Calculated properties

With DFT-PBEsol, we obtain for a (001)-oriented surface of Ta₃GeSi₅ (C2, No. 5) (19.8 Å film) a calculated bandgap of 0.00 eV.
With optB88-vdW, we obtain for Ti₃InAl₂ (P4/mmm, No. 123) an average DOS within approximately ±0.4 eV of the Fermi level of 0.860 states/eV per atom.
With DFT-PBEsol, we obtain for PbSn2Se2Te (P3m1) a min. optical phonon freq. at Γ (imag. as negative) of 39.02 1/cm.
Calculations on N_S (next to 2 Sn and 1 Ti) in TiSn₃S₈ (R3̄m, No. 166) (1 in 16) with DFT (LDA) yield a calculated energy separation between the highest filled and lowest empty states of 0.000 eV.
With SevenNet-0 (machine-learned potential), we obtain for Cd₄ZnSe₃STe (C2, No. 5) a mixing enthalpy with respect to Imm2 Cd₄ZnS₄Te and Imm2 Cd₄ZnSe₄Te of 2.479 meV/atom.
With AM05, we obtain for a neutral Sn vacancy (6-fold site) in Sn2Ge3SiN8 (R3m) (28-atom cell) a cell spin magnetic moment of 3.997 μ_B and a largest single-site spin moment (m_max) of 0.424 μ_B.
Calculations on the (11-20) surface of BaIr (P63/mmc) (10.9 Å film) with HSE12s yield a calculated bandgap of 0.00 eV.
Calculations on the (11-20) surface of La3Te2S (P-3m1) (8.6 Å film) with HSE12s (remark: doubtful: it includes the strain energy of another functional's geometry) yield a surface energy γ of 0.77 J m⁻².
With DFT-r2SCAN, we obtain for Sb_Se (site 1 of 6) in a sheet of WMo₄S₄Se₆ (1 in 12) (remark: doubtful) an electron affinity χ of 5.59 eV.
Calculations on a (101̄0)-oriented surface of Y₃PdIn₂Al₃ (P6̄2m, No. 189) (18.5 Å film) with DFT (LDA) yield a vacuum work function of 3.27 eV.
With DFT-PBEsol, we obtain for a neutral Li interstitial in Ni4ZnO8 (R-3m) (26-atom cell) (remark: not the ground state) an average DOS within approximately ±0.4 eV of the Fermi level of 0.493 states/eV per atom, a spin polarisation near the Fermi level of 39.96 %, a cell spin magnetic moment of 4.748 μ_B and a largest single-site spin moment (m_max) of 1.352 μ_B.
With LAK, we obtain for V_O⁰ (site 3 of 5) in stillwellite-type LaBSiO₅ (P3₁, No. 144) (24-atom cell, from the pure elements) (remark: doubtful: it includes the strain energy of another functional's geometry) an E_f of 6.22 eV.
With DFT-PBEsol, we obtain for a (110)-oriented surface of VPd (P4/mmm, No. 123) (7.5 Å film) an average DOS within approximately ±0.2 eV of the Fermi level of 1.313 states/eV per atom, a spin polarisation near the Fermi level of 3.07 % and a largest single-site spin moment (m_max) of 1.428 μ_B.
Calculations on Sb substituting for Sn in SnC (R-3m) (1 in 14) with DFT-r2SCAN yield a lattice parameter along the a axis of 3.553 Å, a unit-cell edge length c of 18.35 Å, an average distance from the dopant site to its 3 nearest neighbors of 2.232 Å and a ΔV/V (per-atom volumes) of 0.225 %.
With vdW-DF2, we obtain for Hf2Nb2In (I4/mmm) an average DOS within approximately ±0.4 eV of the Fermi level of 0.907 states/eV per atom.
With r²SCAN+SOC, we obtain for a (101̄0)-oriented surface of Pd₂Au₃CuSn₆ (P3̄m1, No. 164) (3.6 Å film) a calculated bandgap of 0.00 eV.
Calculations on Lu_Ta in trirutile Ta₂VO₆ (1 in 8) with r²SCAN+D3(BJ) (remark: not the ground state) yield a substitution energy E_sub of -2.17 eV.
Calculations on a (101̄0)-oriented surface of HfRhGe (P6̄2m, No. 189) (11.3 Å film) with DFT-HSE06 yield an average DOS within approximately ±0.2 eV of the Fermi level of 0.478 states/eV per atom.
With DFT-HSE06, we obtain for a neutral Sc vacancy in ScPd6Sb (P4/mmm) (32-atom cell, from the pure elements) (remark: doubtful: it includes the strain energy of another functional's geometry) an E_f of 4.65 eV.
Calculations on a (010)-oriented surface of CsNa₂H₂F (Immm, No. 71) (6.9 Å film) with HISS+SOC yield an IP of 5.05 eV.
Calculations on a (110)-oriented surface of lithium orthoniobate (Li₃NbO₄) (Pmn2₁, No. 31) (8.5 Å film) with DFT-PBEsol yield an IP of 6.41 eV.
Calculations on Hf₄Zr₃N₈ (C2/m, No. 12) with r²SCAN+D3(BJ) yield an average DOS within approximately ±0.4 eV of the Fermi level of 0.196 states/eV per atom.
Calculations on Hf₃GeN₂ (P6₃/mmc, No. 194) with DFT-HSE06 yield an average DOS within approximately ±0.4 eV of the Fermi level of 0.245 states/eV per atom.
With r²SCAN+D3(BJ), we obtain for a neutral Sb-on-P antisite (site 1 of 4) in Ga6P4AsSb (Pm) (24-atom cell, from the pure elements) (remark: doubtful: it includes the strain energy of another functional's geometry) an E_f of 0.90 eV.